Rh2TaGe (space group I4/mmm) | r²SCAN | PDOS(EF) of rhodium 4d orbitals per eV per atom of Rh 0.54 | PDOS(EF) of tantalum 5d orbitals per eV per atom of Ta 0.62 | PDOS(EF) of germanium 4s orbitals per eV per atom of Ge 0.041 | PDOS(EF) of germanium 4p orbitals per eV per atom of Ge 0.23